First-principles data

Q: What does r²SCAN give for an In atom (bonded to 5 O; 3.72 Å from the defect) at an O vacancy holding one H (charge -1; as H on metal; the missing O was bonded to 1 In and 2 Ga; nearest metals Ga at 1.5 Å, Zn at 1.6 Å, Zn at 2.3 Å, Ga at 2.5 Å and Ga at 3.0 Å) in amorphous-phase InGaZnO₄ (remark: such values missed their lab check, which had only other elements; a learned potential made the glass; metals trap two of the electrons, and in HSE06 such forms are almost never as stable as charge +1)?
A: The ¹¹⁵In nuclear quadrupole coupling constant (C_Q) is 278 MHz and the asymmetry parameter η of the electric field gradient tensor is 0.87.